Computed values

| Crystal | Symmetry | Theory | Calculated smallest direct gap [eV] |
|---|---|---|---|
| LaYSe₃ | Pnma | GGA-PBEsol | 1.669 |